We ran LDA on a two-dimensional crystal of ordered InSe<sub>0.5</sub>S<sub>0.5</sub> (two layers, turned 180°, Se over In) (remark: doubtful) and found that its electron affinity is 5.2 eV.